Within DFT-r2SCAN, Ca2Mn3AgGe4 (C222) is found to have an average distance d_avg from Mn to the 4 nearest atoms of 2.564 Å.